Calculated properties

* Si, In–vacancy defect pair (InSi–VSi), charge -2, spin 1/2, about C2h symmetry, nucleus: Si with 3 Si at 2.34 to 2.38 Å and 1 In at 2.81 Å, 3.76 Å from the atom with the most spin, mean of 2 alike: PBEsol on HSE06 geometries (remark: rough, as it's sensitive to the k-mesh; the isotropic part lacks core polarization) ²⁹Si a_iso -22.5 MHz, ²⁹Si dipolar hyperfine coupling T (A∥ = a_iso + 2T) -3.51 MHz
* 4H-SiC, C–C defect pair (C(i)–C(i)), 4H polytype, charge +1, spin 1/2, about Cs symmetry, nucleus: Si with 4 C at 1.86 to 1.89 Å, 2.8 Å from the atom with the most spin: PBEsol on HSE06 geometries (remark: the isotropic part lacks core polarization) ²⁹Si a_iso -35.0 MHz, ²⁹Si dipolar hyperfine coupling T (A∥ = a_iso + 2T) -4.05 MHz